First-principles data

Q: What does r2SCAN give for magnesium platinum silicide (MgPt₂Si₂) (Cmcm)?
A: The enthalpy of formation is -0.7 eV atom⁻¹.

Q: What does r2SCAN give for ordered Ba₀.₅Sr₁.₅YO₃ (C2) (remark: doubtful: it includes the strain energy of another functional's geometry)?
A: The enthalpy of formation is -3.0 eV atom⁻¹.

Q: What does r2SCAN+SOC give for ordered BaMg₀.₇₅Zn₀.₂₅ (P4/mmm)?
A: The enthalpy of formation is -0.1 eV atom⁻¹.

Q: What does MACE-MPA-0 (machine-learned potential) give for the Co-Pt-Mn compound Co₂PtMn (Pmmm)?
A: The enthalpy of formation is 0.0 eV atom⁻¹.